Q: What does HSE06 (partly with r2SCAN force constants) + T-matrix and Boltzmann transport give for Ba on C's site in C (Fd-3m) (charge +2, 2 unpaired electrons, no free-carrier scattering) (remark: the same calculation in r2SCAN missed its lab check on dopants that give free carriers; leaves out scattering by the defect's spin or reorientation; rough, as it's largely extrapolated to long waves; from a small supercell, whose images affect the defect strongly)?
A: The lattice thermal conductivity (LTC) with 1 × 10^21 defects/cm^3 at T = 300 K is 81.8 W/(m K).

Q: What does rev-vdW-DF2 with HSE06 band edges give for an interstitial H atom (H$_{\mathrm{i}}$) in zinc blende cadmium(II) telluride (each chemical potential set to the energy per atom of the pure element) (remark: not checked against measurements)?
A: The E$_{form}$ (E$_F$ at midgap) is 1.09 eV and the q minimizing the formation energy E$_f$(q) at E$_F$ = E$_g$/2 above the VBM is 1 e.

Q: What does PBE0-D3(BJ)/SMD//B3LYP-D4 give for the aqueous cleavage of the Ge-Ge bond of Ge(GeH3)(OH)F-GeH3 (a cluster model of germanium) by water (3 further explicit waters, in pure water, an alternative to the lowest path found, direct path with no adduct) (remark: this method missed its lab check; ωB97M-V's barriers for Ge and SiGe are far above those from measured etch rates)?
A: The maximum Gibbs energy rise from the reactants or any minimum to a later transition state at 25 °C is 140.0 kJ/mol.

Task: estimate the DFT (r2SCAN) result for an O atom (bonded to 1 In and 2 Ga at 1.86 to 2.26 Å) in amorphous In-Ga oxide (In:Ga = 2:1) (defect-free, quenched sample 7) (remark: such values missed their lab check; a learned potential made the glass).
Answer: ¹⁷O quadrupole coupling C_Q (eQV_zz/h) -3.81 MHz and electric field gradient asymmetry parameter 0.42

Task: estimate the DFT (LDA) result for a CuInP2S6-type monolayer of AgBiP2Se6 at the transition state of uniform reversal with its dipole opposite to the polar form's (polar form with dipole up, applied vertical field D/ε0, positive upward, atoms fixed) (remark: not checked against measurements).
Answer: energy relative to its polar form at -2 V/nm 61.56 meV per 10-atom cell, energy relative to its polar form at -1 V/nm 65.90 meV per 10-atom cell, energy relative to its polar form at -0.4 V/nm 68.42 meV per 10-atom cell, energy relative to its polar form at 0 V/nm 70.06 meV per 10-atom cell, energy relative to its polar form at 0.4 V/nm 71.68 meV per 10-atom cell and energy relative to its polar form at 1 V/nm 74.05 meV per 10-atom cell

Task: estimate the optB88-vdW//rev-vdW-DF2 result for the reaction Ru(cymene)(chd)* → Ru(cyclo[C(CH(CH2)(CH3))CHCHC(CH3)CHCH])(chd)* + H* on Ru(10-15) precovered with 5.9 O per nm² (1.69 nm² cell, chd: 1,3-cyclohexadiene, cymene: p-cymene) (remark: the same calculation in rev-vdW-DF2 missed its lab check on clean surfaces' barriers; the layer rearranges into a higher form than its reference, and a lower one may exist; the search may have missed a lower arrangement of the layer).
Answer: transition-state energy relative to the gas-phase reactant -2.56 eV

Task: estimate the r2SCAN on r2SCAN+rVV10 geometries result for Ta_Hf-doped HfS$_2$ (P-3m1) at 4.17% site fraction, 6.2×10²⁰ Ta/cm³ (bulk, neutral dopants in a periodic supercell, pristine r2SCAN+rVV10 lattice constants, -3m site symmetry, SOC neglected) (remark: not checked against measurements; another form is close in energy, and other methods may prefer it; its carriers are neither clearly free nor bound).
Answer: E$_V$(doped) − E$_V$(undoped) with the host cores aligned -0.013 eV, spectral weight retained by the valence band edge 100 %, tantalum character of the valence band edge 0.1 % and spin splitting at the top of the valence band (E$_{minority}$ − E$_{majority}$) 0.005 eV

Q: What does PBEsol on r2SCAN geometries give for vacancy-mediated migration of Ag in Al$_3$Ru$_2$ (I4/mmm) (substitutional on the Al site, paired with V_Al) (remark: not checked against measurements)?
A: The binding energy of the solute–vacancy pair (positive values mean binding) is 0.17 eV.

Q: What does rev-vdW-DF2 give for CH3CH2I adsorbed on Mo(110) precovered with 2.3 acac per nm² (1.75 nm² cell, acac: acetylacetonate) (remark: the layer has a lower arrangement that the search missed)?
A: The net charge of the adsorbed species by Bader analysis is -0.09 e, the ΔΦ$_{ads}$ is -0.27 eV and the highest adsorbate normal-mode frequency (harmonic approximation) is 3043 cm^-1.

Task: estimate the G0W0 from r2SCAN + r2SCAN relaxation energies result for a vanadium substitutional on Ti in cubic perovskite strontium titanium oxide (remark: less sure for a partly filled d or f shell; the host's gap is unsure; not converged with the cell's size; not checked against measurements).
Answer: ε(+/0) − E$_v$ 2.13 eV

Task: estimate the r2SCAN ΔSCF on r2SCAN+rVV10 geometries result for a surface Al atom (bonded to 3 O, and to O of the adsorbate; 0.1 Å below the adsorbate-free surface's top heavy atom) beside reacted acetic acid (split into C2H3O2 (on Al) and H (on O)) on bare amorphous Al2O3 (coverage 0.90 per nm²) (remark: one small patch, and a learned potential made the glass; other products may be lower).
Answer: E$_B$(Al 2p3/2) − E$_B$(substrate Al 2p3/2) -0.20 eV, initial-state contribution to the Al 2p3/2 core-level shift relative to the substrate peak -0.55 eV and relaxation contribution to the Al 2p3/2 chemical shift with respect to the substrate peak 0.35 eV

Q: What does DFT (r2SCAN) give for a free-standing 0.42 nm diameter [100] nanowire of Nb3Al (Pm-3n) (4 atoms per repeat, as AlNb3, in a competing spin state with moments of up to 0.18 μB that sum to 0.05 μB)?
A: The energy above the non-magnetic state per 4-atom cell is -0.001 eV.

Task: estimate the r2SCAN molecular dynamics result for one impact of a neutral 75 eV Ar atom on bare W(110) surface (at normal incidence, aiming point 0.1 Å from the center of the largest gap between surface atoms, line of incidence 1.57 and 1.73 Å from two surface W atoms, substrate at 0 K, depths relative to the highest substrate atom, positive into the substrate) (remark: one trajectory, not a mean).
Answer: projectile d$_{NN}$ (t = 0.7 fs) 4.27 Å, projectile d$_{NN}$ (t = 4.1 fs) 3.67 Å, projectile d$_{NN}$ (t = 7.5 fs) 3.10 Å, projectile d$_{NN}$ (t = 11 fs) 2.56 Å, projectile d$_{NN}$ (t = 14.4 fs) 2.08 Å and projectile d$_{NN}$ (t = 18.1 fs) 1.75 Å

Q: What does LAK on r2SCAN geometries give for a Zn atom (neighbours O at 1.95, 2.04, 2.05, 2.11 and 2.45 Å; H at 1.97 Å; nearest metal Zn at 2.72 Å; 1.97 Å from the defect) at interstitial H (charge -1; as H on metal; nearest metals Zn at 2.0 Å, In at 2.0 Å, Zn at 2.0 Å, Zn at 2.3 Å and Zn at 3.1 Å) in amorphous In-Zn oxide (In:Zn = 2:1) (remark: such values missed their lab check; a learned potential made the glass; it may ionize in a larger cell; usually not the lowest form at this charge)?
A: The zinc-67 quadrupolar coupling C_Q is -20.6 MHz and the electric field gradient asymmetry parameter is 0.61.

Q: What does PBE0-D3(BJ)//ωB97X-D3(BJ) give for the gas-phase protolysis Ta((CH3)3CN)(N(CH3)2)3 + (CH3)2NNH2 → Ta(CH3N(CH3)NH)((CH3)3CN)(N(CH3)2)2 + HN(CH3)2 (remark: the same calculation in ωB97M-V missed its lab check on activation energies)?
A: The enthalpic barrier at 298 K from infinitely separated reactants along the singlet reaction path is 11.0 kJ/mol.

Q: What does HSE06 on r2SCAN+rVV10 geometries give for Y:ZrO$_2$ in the antipolar Pbca phase, 12.5 cation% Y, with compensating V_O on 3.12% of O sites (epitaxial constraint: polar phase (111), biaxial strain +2%, orientation of lowest energy for this phase, 1 SQS, Zr$_{28}$Y$_4$O$_{62}$) (remark: not checked against measurements)?
A: The computed band gap E$_g$ (counting any defect levels) is 5.27 eV.

Task: estimate the HSE06 on r2SCAN geometries result for In-site-doped InP (F-43m) with 6.1×10²⁰ Ca atoms per cm³ (3.12% of that sublattice) (ordered neutral dopants, r2SCAN+rVV10 lattice parameters of the pristine host, spin-orbit coupling neglected) (remark: this method missed its lab check).
Answer: increase in the optical absorption threshold energy 0.360 eV, m*$_{opt}$ (holes) 0.574 m0 and bare plasma energy 1.21 eV

Task: estimate the r2SCAN molecular dynamics result for one impact of a neutral 50 eV Ar atom on bare Si0.5Ge0.5(100), with buckled dimers (p(2×2)) (incident at 30° from the normal, on a line that passes 1.60 Å from Ge 1.5 Å below the top and 0.75 Å from Ge 2.9 Å below the top, slab at 0 K, depths below the host's highest atom, negative above it) (remark: one trajectory, not a mean).
Answer: projectile d$_{NN}$ (t = 26.8 fs) 1.74 Å, projectile d$_{NN}$ (t = 31.3 fs) 1.43 Å, projectile d$_{NN}$ (t = 49 fs) 2.60 Å, projectile d$_{NN}$ (t = 72 fs) 2.14 Å, projectile d$_{NN}$ (t = 103.2 fs) 2.71 Å and projectile d$_{NN}$ (t = 125.8 fs) 4.07 Å

Task: estimate the LAK on r2SCAN geometries result for a Ga atom (bonded to 4 O; 3.32 Å from the defect) at an O vacancy (charge 0; the missing O was bonded to 1 In, 1 Ga and 2 Zn; nearest metals Ga at 1.6 Å, Zn at 1.7 Å, In at 2.1 Å, Zn at 2.6 Å and Ga at 3.3 Å) in amorphous In-Ga-Zn oxide (In:Ga:Zn = 1:1:4) (remark: such values missed their lab check; a learned potential made the glass).
Answer: ⁷¹Ga quadrupole coupling C_Q (eQV_zz/h) -12.0 MHz

Q: What does DFT-PBEsol give for interstitial vanadium diffusion in c-indium sesquioxide (path: the lowest for long-range travel, charge +3) (remark: the supercell may bias an open shell's anisotropy; a doubtful electronic state; not checked against measurements)?
A: The rate of change of the diffusion barrier with equibiaxial tensile strain in the (001) plane, lowest value over orientations is -170 meV/%, the highest slope of migration energy vs. tensile biaxial strain in the (001) plane among hop orientations is 77 meV/%, the minimum strain derivative of the migration barrier over orientations, uniaxial stress along [110] (tensile strain positive) is -91 meV/% and the max. dE_m/dε over orientations (uniaxial stress ∥ [110], tensile ε > 0) is 109 meV/%.

Task: estimate the TASK on r2SCAN+rVV10 geometries result for 2H-MoSe2 (P63/mmc) with Te on 1% of the Se sites (3.2×10²⁰ cm⁻³) (bulk layered crystal, periodic array of neutral dopants, at the undoped r2SCAN+rVV10 lattice, no spin-orbit coupling) (remark: not checked against measurements).
Answer: conduction band velocity renormalization v/v$_{undoped}$ at the nominal Fermi level for one electron per dopant (corrected for Brillouin-zone folding) 1, unfolded conduction band (CB) weight at the Fermi level for an electron density equal to the dopant density 99 %, Te character of the conduction band at the Fermi level corresponding to one electron per dopant 0.5 % and CB weight on replaced host atom (undoped, at E$_F$ for n = N$_{dopant}$) 0.2 %

Task: estimate the r2SCAN ΔSCF result for the Si-As pair (SiB–AsB) in zinc blende boron monoarsenide (charge -1, atom: Si with 5 As at 2.27 to 2.52 Å, part of the defect) (remark: such values missed their lab check; one k-point can split like atoms by about 0.3 eV; the frozen core may make Si's shifts 10 to 20% too large; less sure, as charge may have moved towards the hole).
Answer: Si 2p XPS chemical shift vs. Si on the B site (q = +1) -1.47 eV and final-state relaxation contribution to the Si 2p BE shift (reference: Si on the B sublattice at charge +1) -0.22 eV

Task: estimate the CCSD(T)//ωB97X-D3(BJ) result for the gas-phase dissociative ionization e⁻ + Htriaz → (CH3)2CHNNNH⁺ + iPr + 2 e⁻ (parent molecule: 1,3-diisopropyltriazene).
Answer: thermochemical threshold E$_{th}$(0 K) 10.40 eV

Q: What does DFT (r2SCAN) give for Y-substituted polar orthorhombic Hf$_{0.5}$Zr$_{0.5}$O$_2$ with Y on 12.5% of cation sites and 3.12% of the O sites vacant to compensate it (epitaxial constraint: polar phase (111), biaxial strain +2%, orientation of lowest energy for this phase, 1 SQS, Hf$_{14}$Zr$_{14}$Y$_4$O$_{62}$) (remark: not checked against measurements; the best-oriented polar phase is strongly distorted)?
A: The smallest of the three pseudocubic lattice parameters is 5.137 Å, the intermediate axis length of the pseudocubic unit cell is 5.164 Å and the longest pseudocubic lattice constant is 5.296 Å.